Simulation summary

formula & symmetry & system & method & electronic density of states near the Fermi level (within about 0.4 eV) [states/eV per atom] \\
\hline
Ba4BiTeO & #63 & neutral V_{Ba} (13-fold site), 28-atom host supercell & r2SCAN+SOC & 0.451 \\